First-principles data

Compound & Symmetry & System & Functional & Result \\
\hline
magnesium cobalt germanide Mg2Co3Ge & #194 & - & r²SCAN & maximum local magnetic moment 1.72 Bohr magnetons; saturation magnetisation μ_0M_s 0.00 T; magnitude of the spin polarization at the Fermi level 0.00 %; lowest energy among non-FM spin configurations, referenced to FM -10 meV per magnetic atom \\
rubidium hafnium nitride RbHf4N5 & #166 & - & GGA-PBEsol & volume per atom 13.0 A^3/atom \\
Y4Mg3Si2 & P2/m & interstitial N & r²SCAN & single-atom nitrogen binding energy in the host 3.01 eV; relaxation volume Ω_rel of an interstitial nitrogen atom -0.9 Å³; M_tot(host cell + one N atom) − M_tot(host cell) 0.00 Bohr magnetons \\
TiNbAl2 & I4/mmm & - & r²SCAN & mass per unit volume 4.96 g/cm^3; energy above the convex hull of competing phases -12 meV/atom; crystal binding energy relative to isolated atoms 5.01 eV atom⁻¹; total density of states (TDOS) at EF 0.65 per eV per atom \\